Calculations on Cu<sub>2</sub>ZnGeSe<sub>4</sub> (101) [I-42m]/ThO<sub>2</sub> (110) [Fm-3m] with r2SCAN+rVV10 with HSE06 band edges yield a valence-band offset (film minus the substrate) of 2.19 eV and a conduction-band offset (film minus the substrate) of -3.05 eV.